low-density non-crystalline InGaZnO₄ (mass density 4.75 g/cm³), O atom (neighbours Ga at 1.89 Å (which has 4 O), Zn at 2.00 Å (2 O), Zn at 2.13 Å (4 O), In at 2.21 Å (5 O); 2.5 Å from the defect) at an O vacancy (charge 0; the missing O was bonded to 2 In and 1 Zn; nearest metals Zn at 1.6 Å, In at 1.9 Å, In at 2.5 Å, Ga at 3.0 Å and Ga at 3.5 Å), 1 eV broadening, energy scale calibrated to ZnO's measured peak / r²SCAN with half a core hole (remark: such values missed their lab check; a learned potential made the glass) / O K-edge absorption onset at a cross section of 0.25 Mb 531.32 eV / center of gravity of the O K-edge absorption from 528 to 548 eV 538.70 eV / position of the 1st of 2 absorption peaks at the O K edge 535.2 eV / position of the 2nd of 2 oxygen K-edge absorption peaks 538.3 eV
amorphous multicomponent oxide with In, Ga and Zn cations in a mole ratio of 1:4:1, O atom (neighbours Ga at 1.80 Å (which has 4 O), Zn at 1.94 Å (4 O), In at 2.09 Å (5 O)), defect-free, quenched sample 5, 1 eV broadening, energy scale calibrated to ZnO's measured peak / r²SCAN with a full core hole (remark: such values missed their lab check; a learned potential made the glass) / O K-edge absorption onset at a cross section of 0.25 Mb 532.18 eV / center of gravity of the O K-edge absorption from 528 to 548 eV 538.62 eV / position of the 1st of 3 absorption peaks at the O K edge 534.4 eV / position of the 2nd of 3 oxygen K-edge absorption peaks 538.1 eV / energy of the 3rd of 3 absorption maxima at the oxygen K edge 540.8 eV